A (100) slab of Pd-Ag compound PdAg3 (film thickness ca. 12 Å, {0001} surface in the underlying hexagonal setting, Li substitution at the outermost Ag positions) was studied in PBEsol, where its workfunction equals 3.79 eV.